rVV10 gives the neutral point defect O_i in PtS5Sn3Te3 (Cm) (24-atom cell, chemical potentials of the pure elements) a formation enthalpy of -1.40 eV.

DFT-r2SCAN gives a neutral P vacancy (site 6 of 6) in InGa4BP6 (P1) (24-atom cell, from the pure elements) a formation enthalpy of 1.77 eV.